Si(110) with adsorbed H covering the rest of the surface, gain peak (mostly the symmetric B-H stretch of BH2 bonded to two Ge) in the infrared difference spectrum (after less before, reacting groups only, field normal to the surface, 20 cm-1 line width) of the step B2H6(g) → BH3* + BH3(g) (at two bonded surface atoms (bare Ge and bare Ge)), 1.3 nm² supercell
functional: r2SCAN+rVV10
remark: not checked against measurements; the product may have lower forms
increase in IIR per cell, reported as one line of the same peak amplitude: 19 km/mol

Q³ α-cristobalite SiO₂(101) surface (4.9 SiOH nm⁻²), gain peak (mostly the O-H stretch of hydrogen-bonded OH bonded to Si; the higher in wavenumber of 2 such) in the infrared difference spectrum (after less before, reacting groups only, field normal to the surface, 20 cm-1 line width) of the step Hf-O-H* + ZnEt2 → Hf-O-ZnEt* + C2H6 (earlier: HfCl4 binds at O-H and loses Cl as HCl, then H2O replaces the grafted group's Cl with OH, releasing HCl (three times)), 1.6 nm² supercell
functional: r2SCAN+rVV10
remark: not checked against measurements; the product may have lower forms
increase in IIR per cell, reported as one line of the same peak amplitude: 140 km/mol